Computed values

Formula, Case, Method, Remark, Electric quadrupole interaction constant C_Q(⁶⁷Zn) [MHz]
amorphous 1:1:4 indium-gallium-zinc oxide, "Zn atom (bonded to 4 O; 3.53 Å from the defect) at interstitial H (charge -1; as H on metal; nearest metals Zn at 1.9 Å, In at 1.9 Å, Zn at 2.2 Å, Zn at 2.5 Å and Zn at 3.2 Å)", HSE06 on r²SCAN geometries, such values missed their lab check; a learned potential made the glass; usually not the lowest form at this charge; includes a lasting rearrangement of the glass, -26.3
amorphous ternary oxide containing gallium and zinc in a mole ratio of 5 to 1, "Zn atom (bonded to 4 O; 2.54 Å from the defect) at an O vacancy (charge 0; the missing O was bonded to 2 Ga and 1 Zn; nearest metals Ga at 1.2 Å, Ga at 1.6 Å, Zn at 2.5 Å, Ga at 3.1 Å and Ga at 3.3 Å)", HSE06 on r²SCAN geometries, such values missed their lab check; a learned potential made the glass, 36.6